First-principles data

- K4AuH3 (space group Fmmm): SevenNet-0 (machine-learned potential) formation energy -0.16 eV/atom
- Y5ScPt3Pd3 (space group Imm2): r2SCAN+SOC formation energy -1.10 eV/atom
- Co8Ga (space group I4/mmm): HSE (remark: doubtful: it includes the strain energy of another functional's geometry) formation energy -0.18 eV/atom
- Ba3Ga3Si2SbO14 (space group P321): TM (remark: doubtful: it includes the strain energy of another functional's geometry) formation energy -2.58 eV/atom
- Ir2Tl5 (space group C2/c): PET-OMat-S (machine-learned potential) formation energy 0.27 eV/atom
- AgNaIn2Te4 (space group I-4): AM05 (remark: doubtful: it includes the strain energy of another functional's geometry) formation energy -0.38 eV/atom
- V3NiCo4Si4 (space group Pm): PET-OMat-S (machine-learned potential) formation energy -0.52 eV/atom
- TaNb3P8 (space group P1): LDA (remark: doubtful: it includes the strain energy of another functional's geometry) formation energy -0.78 eV/atom
- NbAlN (space group P4/nmm): r²SCAN formation energy -0.67 eV/atom
- La4AgO7 (space group C2/m): SevenNet-0 (machine-learned potential) formation energy -2.92 eV/atom
- MnCrSi2 (space group P21): PET-OMat-S (machine-learned potential) formation energy -0.39 eV/atom
- HfTiAsSb (space group P3m1), P3m1 order with 25% unlike pairs: PET-OMAD-S (machine-learned potential) formation energy -0.74 eV/atom